We ran HSE06 on r2SCAN geometries on an O atom (neighbours Ga at 1.85 Å (which has 4 O), Zn at 1.92 Å (3 O), In at 2.05 Å (5 O), Zn at 2.49 Å (6 O); 2.87 Å from the defect) at an O vacancy holding one H (charge +1; as H on metal; the missing O was bonded to 1 In and 2 Zn; nearest metals Zn at 1.9 Å, Zn at 2.0 Å, In at 2.1 Å, In at 3.3 Å and Ga at 3.4 Å) in amorphous InGaZnO_x (In/Ga/Zn molar ratio 3/1/2) (remark: such values missed their lab check; a learned potential made the glass) and found that its quadrupole coupling C_Q of ¹⁷O is 4.46 MHz and its field-gradient asymmetry η is 0.61.
We ran r2SCAN+rVV10 on rescaled r2SCAN geometries on the fluorine interstitial in hexagonal Os (P63/mmc, #194) (p(HF) = p(H2) = 1 bar, assuming no compound formation) (remark: not checked against measurements) and found that its log10 of the solubility in F atoms per host atom (100 °C) is -109.0, its log10 of the solubility in F atoms per host atom (400 °C) is -62.6 and its log10 of the solubility in F atoms per host atom (800 °C) is -41.0.
When silicon incorporated on the aluminum sublattice next to the hydrogen interstitial in α-Al2O3 (μ_tot(q = +1) = 1 μB, μ_tot(q = 0) = 0 μB, q = +1 in a metastable atomic configuration) is calculated with DD-r2SCAN (remark: one charge is never the lowest (negative U); such values missed their lab check), the vertical emission energy if radiative (electron capture at charge +1) is 1.91 eV, the vertical photoionization energy (electron release from charge 0) is 7.38 eV, the vertical emission energy if radiative (hole capture at charge 0) is 2.77 eV and the vertical photoionization energy (hole release from charge +1) is 8.23 eV.
When Pt at the Σ5 (210)[001] symmetric tilt grain boundary in fcc Ir (substituting for Ir 2.8 Å from the boundary plane, one solute atom per 0.83 nm²) is calculated with DFT (r2SCAN) (remark: this method missed its lab check), the segregation energy from a substitutional site in bulk Ir (negative if bound) is -0.01 eV.